Compound	Symmetry	Functional	Result
Hg2CdS3	Cmc21	r2SCAN+rVV10 and r2SCAN	largest shear thickness coupling k2 8.4 %; largest clamped film e31f 0.78 C/m²; largest harvesting figure 4.1 GPa
Ba2CuO2F	R-3m	r2SCAN	mean phonon frequency (Ba) 95 cm-1; mean phonon frequency (Cu) 167 cm-1; mean phonon frequency (O) 373 cm-1; mean phonon frequency (F) 153 cm-1